Calculated properties

PBEsol on HSE06 geometries predicts that P on Si's site next to interstitial H in beta-Si3N4 (P63/m) (charge -1, spin 1/2, about C1 symmetry, nucleus: N with 2 Si at 1.65 to 1.66 Å, 2.51 Å from the atom with the most spin) (remark: this charge is never the stable one) has an isotropic ¹⁴N hfcc of 25.5 MHz, a dipolar hyperfine coupling T of ¹⁴N (A∥ = A$_{iso}$ + 2T) of 4.22 MHz, a ¹⁴N nuclear quadrupole coupling constant of -1.18 MHz and a spin-up minus spin-down electron count in the atom's Voronoi cell of 0.098 electrons.